Computed values

In2O3 (amorphous), O atom (bonded to 3 In; 3.88 Å from the defect) at interstitial H (charge -1; as a hydroxyl; nearest metals In at 2.3 Å, In at 2.6 Å, In at 2.7 Å, In at 2.9 Å and In at 3.0 Å) | HSE06 on r2SCAN geometries (remark: such values missed their lab check; a learned potential made the glass; metals trap two of the electrons, and in HSE06 such forms are almost never as stable as charge +1; includes a lasting rearrangement of the glass; the sign means little, as η is near 1) | ¹⁷O quadrupole coupling C_Q (eQV_zz/h) 4.25 MHz
CHCHCCHC on the mixed cobalt/silicon-terminated CoSi2 (110) surface | rev-vdW-DF2 (remark: this method missed its lab check) | formation energy with CH4(g) and H2(g) as reference states 5.43 eV
low-cristobalite SiO2 (101) facet terminated by single silanols at 4.9/nm², O atom (in H2IO3Si; bonded to O and Si) of the adsorbed product of the step O-SiH2I* + O3 → O-SiHI(OOOH)* (earlier: SiH2I2 binds at O-H and loses I as HI), coverage 0.61 per nm² | HSE06 ΔSCF on r2SCAN+rVV10 geometries (remark: not checked against measurements; the product may have lower forms) | BE(O 1s) − BE(O 1s, O bonded to O in O3 gas) -2.69 eV
bare Cu2O(111), N atom (in C6H16NSi; bonded to 2 C and Si, and to Cu of the surface) of reacted SiH3(NiPr2) (split into C6H16NSi (on Cu and O) and H (on Cu)), coverage 0.81 per nm² | PBEsol ΔSCF on r2SCAN+rVV10 geometries (remark: its lab check passed, but had no case like this; another termination may be more stable; the surface is metastable, as it has a lower form; includes a rearrangement of the slab; other products may be lower) | binding energy Eb of the nitrogen 1s level with respect to the vacuum level of the surface without adsorbates (calibrated to one measured line) 404.72 eV
tin(IV) oxide (P4_2/mnm, No. 136), rutile-type structure, in tension along [110], other stresses relaxed | DFT-r2SCAN (remark: past the first instability in r2SCAN) | stiffness of the softest long-wavelength acoustic mode at a tensile strain of 10% 31.1 GPa | stiffness of the softest long-wavelength acoustic mode at a tensile strain of 12.5% 29.7 GPa
clean GaP (110) facet, neutral Si atom on P's site, 1.25 nm² cell | r2SCAN+rVV10 | Bader partial charge on silicon in the outermost atomic layer -0.19 e | Bader atomic charge of Si in layer 2 -0.17 e | Bader charge of the Si atom in the third atomic layer -0.20 e | Bader atomic charge of Si in the fourth atomic layer from the surface -0.17 e | q(Si) from Bader partitioning, layer 6 -0.17 e
bare wurtzite ZnO(10-10), ordered monolayer of the alcohol C4H10O (R-OH → RO* + H*, R = butyl, H* on a surface anion), 4.47 molecules per nm², 3 per cell | BEEF-vdW on rev-vdW-DF2 geometries (remark: not checked against measurements; protons moved, so the layer isn't quite the equation's product) | reaction energy per molecule relative to the uncoated surface and gas-phase molecules (negative = favorable) -1.29 eV
amorphous phase of As2Se3, reaction As-Se + HF → As-F + H-Se of one molecule with one As-Se bond, at one 2.41 Å bond picked for a low transition state, with the attacked As bonded to 3 Se, and the leaving Se to 2 As at an angle of 89° to the bond | transition-state theory on r2SCAN+rVV10 (remark: not checked against measurements; a learned potential made the glass; no tunnelling or back reaction) | log10 of the pre-exponential factor in s⁻¹ at 900 °C, including the zero-point contribution 12.9
amorphous InGaZnO4 surface with 6.9 OH groups per nm², band of the antisymmetric Si-Cl stretch of Cl bonded to Si (2 modes per cell) at the reacting site after the step O-H* + O-Si(SiCl3)Cl2* → (O)2Si(SiCl3)Cl* + HCl (earlier: Si2Cl6 binds at O-H and loses Cl as HCl; SiCl3 = trichlorosilyl), 1.2 nm² cell | DFT-PBEsol (remark: one small patch, and a learned potential made the glass; another conformer than in r2SCAN+rVV10; the product may have lower forms) | d_avg of the bonds involved in the stretching mode 2.054 Å
reaction Ru(cymene)(chd)* → Ru(chd)* + cymene* on Ru(10-15) precovered with 5.9 NH per nm², 1.69 nm² cell, chd: 1,3-cyclohexadiene, cymene: p-cymene | harmonic transition-state theory on RPBE//rev-vdW-DF2 (remark: the barrier may be far too high, as the path may not begin at the reactant's lowest pose; the layer rearranges into a higher form than its reference, and a lower one may exist; the search may have missed a lower arrangement of the layer; may be too fast, as any rise to the separated fragments isn't counted) | log10 of the reactive uptake coefficient at 300 °C, excluding site blocking by the layer -29.0
cubic aluminium arsenide, migration of the C interstitial, path: the lowest for long-range travel, charge -2 | DFT-HSE06 (remark: a rival form or path lies close; not checked against measurements) | ΔVm (> 0 if the migration barrier rises under compression) 6.8 Å³ | lowest slope of migration energy vs. tensile biaxial strain in the (001) plane among hop orientations -40 meV/% | biaxial strain sensitivity of the activation energy for migration, (001) plane, tension positive, signed maximum over orientations -30 meV/% | smallest signed change in migration barrier per unit tensile strain over all orientations, uniaxial stress along [110] -33 meV/% | maximum strain derivative of the migration barrier over orientations, uniaxial stress along [110] (tensile strain positive) -5 meV/%
amorphous gallium-zinc oxide (1:5 Ga:Zn), Zn atom (neighbours O at 1.96, 2.04, 2.10 and 2.30 Å; H at 1.68 Å; nearest metal Zn at 2.67 Å; 1.68 Å from the defect) at interstitial H (charge -1; as H on metal; nearest metals Zn at 1.7 Å, Zn at 1.8 Å, Zn at 2.8 Å, Zn at 3.3 Å and Zn at 3.4 Å) | LAK on r2SCAN geometries (remark: such values missed their lab check; a learned potential made the glass; usually not the lowest form at this charge) | ⁶⁷Zn quadrupolar coupling constant C_Q -19.4 MHz | electric-field-gradient (EFG) asymmetry η 0.24
amorphous gallium-zinc oxide (1:1 Ga:Zn), O atom (bonded to 1 Ga and 3 Zn; 3.61 Å from the defect) at an O vacancy (charge +2; the missing O was bonded to 3 Ga; nearest metals Ga at 1.8 Å, Ga at 2.2 Å, Ga at 2.5 Å, Zn at 2.9 Å and Zn at 3.8 Å) | DFT-r2SCAN (remark: such values missed their lab check; a learned potential made the glass; includes a lasting rearrangement of the glass) | ¹⁷O quadrupole coupling C_Q (eQV_zz/h) -1.13 MHz | electric-field-gradient (EFG) asymmetry η 0.46
SiClI2 adsorbed on Si-terminated Mo5Si3(110) | rev-vdW-DF2 (remark: this method missed its lab check) | energy of formation from HCl(g), SiH4(g), HI(g) and H2(g) -3.84 eV
reaction Ni(dmap)2* → Ni(dmap)* + dmap* on Al/Ni-terminated NiAl(110) precovered with 1.8 dmap per nm², 1.64 nm² cell, dmap: 1-dimethylamino-2-propoxide | optB88-vdW//rev-vdW-DF2 (remark: the same calculation in rev-vdW-DF2 missed its lab check on clean surfaces' barriers; the layer rearranges into a higher form than its reference, and a lower one may exist; the search may have missed a lower arrangement of the layer; any barrier to entering the layer is left out; DFT didn't follow the whole path) | transition-state energy relative to the gas-phase reactant -0.22 eV
RhSi (Pnma), Co migration by the vacancy mechanism, on Rh's site, paired with a vacancy of Rh, axes b < a < c | DFT-r2SCAN (remark: not checked against measurements) | vacancy–solute binding energy, positive for attraction 0.15 eV
an N vacancy near the interface of Si2N2O on Si(001), 2.4 Å into the amorphous Si2N2O from interface 1, at a site bonded to 3 Si | DFT-r2SCAN (remark: one site in one model; a metastable level in HSE06; the same calculation in HSE06 missed its lab check) | 0/-1 CTL with respect to the VBM of Si 0.58 eV
ScF3(100) at its fivefold site, reaction Sc* + 3 F* + 2 C2H6(g) → Sc vacancy + ScF(C2H5)2(g) + 2 HF(g) at a top Sc atom (originally bonded to 5 F), 1.62 nm² cell | r2SCAN+rVV10 (remark: this method missed its lab check on which materials etch; includes a rearrangement of the surface; the vacancy's form may be peculiar to r2SCAN+rVV10) | energy change of the overall reaction per etched atom 10.66 eV
intermediate formed when WOF4 undergoes gas-phase ligand exchange with Al(C2H5)3 to yield WO(C2H5)F3 and Al(C2H5)2F, singlet, with both the old and the new bonds | ωB97X-V | W–F separation for the bond that undergoes scission in the reaction 2.01 Å | W–F Mayer BO (bond cleaved in the reaction) 0.55 | Al–C separation for the bond that undergoes scission in the reaction 2.11 Å | Al–C Mayer BO (bond cleaved in the reaction) 0.62 | d(W–C) for the bond formed by the reaction 2.54 Å | W-C MBO (bond formed on reaction) 0.42
hydroxylated monoclinic HfO2(-111), with 2.3 terminal OH, 2.3 bridging OH and 2.3 H2O per nm², reaction O-H* + HfCl4 → O-HfCl3* + HCl (first ligand exchange), 1.31 nm² cell | r2SCAN+rVV10 (remark: other bonds change too; the saddle covers only part of the step; the saddle may be that of another motion) | zero-point energy correction to the activation barrier from the adsorbed state 0.01 eV | ΔZPE (separated reactants → transition state) 0.03 eV
aqueous conversion of [Mn(C2H7NO)2(H2O)2]²⁺ (distorted octahedral, sextet, ligand bound by 2 alcohol OH and 2 amine N, protonated at coordinated alcohol O ×2) to [Mn(C2H7NO)2(H2O)3]²⁺ (octahedral, sextet, ligand bound by 1 alcohol OH and 2 amine N, protonated at alcohol O and coordinated alcohol O), balanced by liquid water; ligand, in any protonation state: ethanolamine | ωB97M-V/SMD//B3LYP-D4 with no outer waters (remark: not checked against measurements) | standard free energy change ΔG° at 25 °C 16.2 kJ mol⁻¹
bare Ir(111), band of the in-plane vibration of H bonded to three Ir (the lower in wavenumber of 2 such; one mode per cell) at the reacting site after the step Ru(EtCp)2 → C14H17Ru* + H* (Ru(EtCp)2 dissociates at a C-H bond of an ethyl's CH3), 1.0 nm² cell | DFT-PBEsol (remark: such values missed their lab check in r2SCAN+rVV10; the product may have lower forms) | wave number (harmonic) 668 cm⁻¹
amorphous In-Ga-Zn-O (In:Ga:Zn = 2:3:1), O atom (bonded to 2 In and 2 Ga; 1.92 Å from the defect) at an O vacancy with one H 6.0 Å away (charge -1; as H on metal; the missing O was bonded to 1 In and 2 Ga; the metals nearest to the vacant site are In at 2.0 Å, Zn at 2.3 Å, Ga at 2.5 Å, Ga at 3.0 Å and In at 3.1 Å) | LAK on r2SCAN geometries (remark: such values missed their lab check; a learned potential made the glass; it may ionize in a larger cell; metals trap two of the electrons, and in HSE06 such forms are almost never as stable as charge +1; the sign means little, as η is near 1) | ¹⁷O quadrupole coupling C_Q (eQV_zz/h) -2.79 MHz
hafnium zirconate (Pc, No. 7), N_O-C_O associate, polar orthorhombic phase, Hf and Zr in alternate (001) planes, charge 0, spin 1/2, on the O site with 2 Hf and 2 Zr at a mean 2.19 Å and the O site with 2 Hf and 2 Zr at a mean 2.19 Å, about C1 symmetry, nucleus: Hf with 6 O at 2.02 to 2.22 Å and 1 N at 2.41 Å, 3.63 Å from the atom with the most spin | DFT-HSE06 (remark: the isotropic part lacks core polarization) | smallest-magnitude principal value of the ¹⁷⁷Hf hyperfine tensor 31.6 MHz | ¹⁷⁷Hf HFC principal value Aii (second largest in magnitude) 32.8 MHz | ¹⁷⁷Hf HFC principal value Aii (greatest in magnitude) 38.3 MHz